The Li_Mg defect in rock-salt magnesium monoxide (charge 0, spin 1/2, about C4v symmetry, nucleus: Mg with 6 O at 2.01 to 2.21 Å, 2.21 Å from the atom with the most spin) was studied in HSE06 (remark: HSE06, which gave the structure, may spread the hole too far), where its C_Q(²⁵Mg) equals 4.99 MHz, its η_Q equals 0.00, its Voronoi spin population of the atom equals 0.004 electrons, its local s-channel spin population (PAW-sphere projection) equals -0.003 electrons and its d-orbital spin population in the atom's PAW sphere equals 0.002 electrons.
Mg on Al's site next to a vacancy of Al in wurtzite AlN (P63mc) (charge -1, spin 3/2, about Cs symmetry, nucleus: Mg with 4 N at 2.00 to 2.03 Å, part of the defect, 2.02 Å from the atom with the most spin) was studied in HSE06 (remark: the sign means little, as η is near 1), where its C_Q(²⁵Mg) equals -3.81 MHz and its η_Q equals 0.91.
Mg on Al's site next to Mg on Al's site in theta-Al2O3 (C2/m) (charge +1, spin 3/2, on the Al site with 4 O at a mean 1.77 Å and the Al site with 6 O at a mean 1.93 Å, about C1 symmetry, nucleus: Mg with 6 O at 1.96 to 2.12 Å, part of the defect, 2.06 Å from the atom with the most spin) was studied in PBEsol on HSE06 geometries, where its C_Q(²⁵Mg) equals 5.46 MHz and its Voronoi spin population of the atom equals -0.003 electrons.
Mg_Si-Mg_Si in 4H-carborundum (P63mc) (4H polytype, charge 0, spin 2, on the hexagonal site of Si and the quasi-cubic site of Si, about C1 symmetry, nucleus: Mg with 4 C at 2.06 to 2.13 Å, part of the defect, 2.06 Å from the atom with the most spin) was studied in PBEsol on HSE06 geometries (remark: a state with opposed spins is lower; the ground state is unsure), where its C_Q(²⁵Mg) equals -3.48 MHz and its Voronoi spin population of the atom equals 0.112 electrons.
Mg_Hf-V_O in ordered Hf0.5Zr0.5O2 (Pc) (polar orthorhombic phase, Hf and Zr in alternate (001) planes, charge +1, spin 1/2, on the O site with 2 Hf and 1 Zr at a mean 2.11 Å, about C1 symmetry, nucleus: Mg with 6 O at 2.06 to 2.31 Å, part of the defect, 2.21 Å from the atom with the most spin) was studied in r²SCAN on HSE06 geometries (remark: this charge is never the stable one), where its C_Q(²⁵Mg) equals -9.11 MHz and its Voronoi spin population of the atom equals -0.004 electrons.
Within PBEsol on HSE06 geometries, Mg on Ga's site next to S on O's site in beta-Ga2O3 (C2/m) (charge 0, spin 1/2, on the O site with 3 Ga at a mean 1.91 Å and the Ga site with 6 O at a mean 2.00 Å, about C1 symmetry, nucleus: Mg with 5 O at 1.97 to 2.14 Å and 1 S at 2.55 Å, part of the defect, 2.55 Å from the atom with the most spin) (remark: this charge is never the stable one) is found to have a C_Q(²⁵Mg) of 6.10 MHz and a Voronoi spin population of the atom of 0.032 electrons.
Within HSE06, Ge_C-Mg_C in C (carbon) (Fd-3m) (charge +1, spin 1/2, about Cs symmetry, nucleus: Mg with 9 C at 1.83 to 2.12 Å and 1 Ge at 2.25 Å, part of the defect, 1.86 Å from the atom with the most spin) is found to have a C_Q(²⁵Mg) of -12.1 MHz, a η_Q of 0.51, a Voronoi spin population of the atom of 0.032 electrons, a spin-up minus spin-down p occupation in the atom's PAW sphere of 0.014 electrons and a d-orbital spin population in the atom's PAW sphere of 0.015 electrons.
Ge on In's site next to Mg on In's site in bixbyite In2O3 (Ia-3) (charge +1, spin 1/2, on the In site with 6 O at a mean 2.18 Å and the In site with 6 O at a mean 2.19 Å, about C1 symmetry, nucleus: Mg with 6 O at 2.09 to 2.28 Å, part of the defect, 2.12 Å from the atom with the most spin) was studied in r²SCAN on HSE06 geometries (remark: a lower, rearranged state exists), where its C_Q(²⁵Mg) equals 5.78 MHz and its Voronoi spin population of the atom equals -0.007 electrons.
Within HSE06, C on B's site next to Mg on B's site in BN (F-43m) (charge -1, spin 1/2, about C1 symmetry, nucleus: Mg with 4 N at 1.82 to 1.84 Å, part of the defect, 2.61 Å from the atom with the most spin) (remark: this charge is never the stable one) is found to have a C_Q(²⁵Mg) of -4.48 MHz, a η_Q of 0.20, a Voronoi spin population of the atom of 0.005 electrons, a local s-channel spin population (PAW-sphere projection) of 0.001 electrons, a spin-up minus spin-down p occupation in the atom's PAW sphere of 0.002 electrons and a d-orbital spin population in the atom's PAW sphere of 0.001 electrons.
The Mg_Ge defect in α-quartz germanium(IV) oxide (P3121) (charge -1, spin 1/2, about C2 symmetry, nucleus: Mg with 4 O at 1.87 to 1.97 Å, part of the defect, 1.96 Å from the atom with the most spin) was studied in PBEsol on HSE06 geometries, where its C_Q(²⁵Mg) equals 13.3 MHz and its Voronoi spin population of the atom equals -0.006 electrons.